Computed values

Task: estimate the DFT (r2SCAN) result for Al2GaAs3 (R3).
Answer: ρ_calc 4.220 g cm⁻³, mean distance to the closest neighbouring atom 2.455 angstrom, unit cell dimension a 6.931 angstrom, c-axis lattice parameter 19.77 angstrom and As-site bond length averaged over the 4 nearest neighbours 2.458 angstrom

Task: estimate the MACE-MPA-0 (machine-learned potential) result for ZnNi2Ga (Fm-3m).
Answer: atomic volume 12 Å3/atom

Task: estimate the PET-OMat-S (machine-learned potential) result for Zr8In (I4/mmm).
Answer: lowest optical-branch frequency at the BZ center (negative for an imaginary mode) 81.71 cm^-1

Task: estimate the hybrid DFT (HSE06) result for Ba3Sr3As2PBr3 (Cm) (+3.6% biaxial strain in the (010) plane, other dimensions held).
Answer: computed energy gap 2.1 eV

Q: What does DFT (r2SCAN) give for SrPbP (P4/nmm)?
A: The mean density of states in a window of roughly ±0.2 eV centred on EF is 0.257 states/eV per atom.

Task: estimate the hybrid DFT (HSE06) result for Pt3Au2 (P-3m1).
Answer: formation energy 0.0 eV per atom

Task: estimate the DFT-PBEsol result for RbNa2LaI6 (R3).
Answer: formation energy -1.6 eV per atom

Task: estimate the vdW-DF-C09 result for In7Zn2 (P-31m) (remark: doubtful).
Answer: mean density of states in a window of roughly ±0.2 eV centred on EF 0.350 states/eV per atom